Computed values

Within GGA-PBEsol, Cd3HgS3Se (R3m, rhombohedral) is found to have a theoretical direct gap Eg,dir of 0.200 eV.